When SrGa2O(BO3)2 (R32, No. 155) is calculated with r2SCAN shifted to the HSE06 gap, the refractive index extrapolated to infinite wavelength is 1.57, the ε_inf is 2.46, the n at 589 nm is 1.58, the birefringence Δn at long wavelengths is 0.021, the Δn(589 nm) is 0.022 and the V-number is 61. When LiAgNpBr6 (P-31c, No. 163) is calculated with r2SCAN+rVV10 shifted to the HSE06 gap, the refractive index extrapolated to infinite wavelength is 2.04, the ε_inf is 4.15, the n at 589 nm is 2.15, the birefringence Δn at long wavelengths is 0.004, the Δn(589 nm) is 0.002 and the optical absorption edge at 1 μm⁻¹ (direct transitions only) is 2.61 eV. When Cs2Ga2As2O7 (Imm2, No. 44) is calculated with r2SCAN shifted to the HSE06 gap, the refractive index extrapolated to infinite wavelength is 1.72, the ε_inf is 2.95, the n at 589 nm is 1.75, the birefringence Δn at long wavelengths is 0.037, the Δn(589 nm) is 0.041 and the V-number is 36. When CsAc(SO4)2 (P21/m) is calculated with r2SCAN shifted to the HSE06 gap, the refractive index extrapolated to infinite wavelength is 1.62, the ε_inf is 2.64, the n at 589 nm is 1.64, the birefringence Δn at long wavelengths is 0.015, the Δn(589 nm) is 0.016 and the V-number is 76.